DFT results

Cs2TeCl4Br2 (I4/mmm, No. 139) by r²SCAN => mean electron mass 0.59 m_e
SrV2O6 (P-31m) by r²SCAN (remark: doubtful) => mean electron mass 1.74 m_e
AlGa3Sn4S4 (Pm), at 3 GPa by rVV10 (remark: doubtful: the cells may differ in a second way, such as a distortion that only some of them made, so their differences needn't come from the stated change) => density of states within about 0.4 eV of the Fermi level 0.294 states/eV per atom
Pt5Cu (Cmmm, No. 65) by SevenNet-l3i5 (machine-learned potential) => lowest optical phonon at the zone centre (negative if imaginary) 93.67 cm⁻¹
Cs2YBiS4 (P2/m, No. 10) by r²SCAN => mean distance from the Cs site to its 6 nearest neighbours 3.489 Å
BaLa2Ir (R-3m, No. 166), -0.5% isotropic strain within the (0001) plane by AM05 (remark: doubtful) => mean Fermi velocity 2.937 10⁵ m/s
Ru2CoAgAl6 (Amm2, No. 38) by GGA-PBEsol => density of states within about 0.2 eV of the Fermi level 0.366 states/eV per atom
WMo2S6, sheet, strained +1.5% along both in-plane axes by r²SCAN => hole mass (harmonic mean over directions) 2.334 m_e, energy relative to the unstrained cell 7.225 meV/atom, mean in-plane stress, positive in tension 2.560 N/m
Mg4La4BiAs3O2 (Amm2, No. 38) by r²SCAN => volume 21.5 Å³/atom
Si (Pm-3n, No. 223) by HSE => calculated band gap 0.00 eV; vs observed: Si (phase not stated): band gap = 1.12 eV (indirect, intrinsic)
LaBi2O4Cl (P4/mmm, No. 123), +0.5% isotropic strain within the (001) plane by r²SCAN => onset of strong absorption (10 per μm) 3.784 eV, reflectance at 589 nm 18.00 %, refractive index at 589 nm 2.473, extinction coefficient at 589 nm 0.039, refractive index at 193 nm 2.501, extinction coefficient at 193 nm 1.810
YbPd2Pt (P4/mmm, No. 123) by LDA+SOC => calculated band gap 0.00 eV
Sn3Si3C8 (R3m, No. 160), under 1.5 GPa by GAM => density of states within about 0.4 eV of the Fermi level 0.034 states/eV per atom
VW3C2N2 (P3m1, No. 156) by GGA-PBEsol => volume 9.8 Å³/atom
MnAu2Sn (Fm-3m, No. 225), under uniaxial strain of +1.5% in the [111] direction by GGA-PBEsol => lattice constant a 6.603 Å, density 13.10 g/cm³, mean distance to the nearest neighbour 2.843 Å, shortest distance from Mn to its first shell of neighbours 2.841 Å, longest distance from Mn to its first shell of neighbours 2.914 Å, mean transverse strain -0.584 %
Ta3B4 (Immm, No. 71), +2.4% isotropic strain within the (001) plane by DFT-LDA => density of states within about 0.2 eV of the Fermi level 0.287 states/eV per atom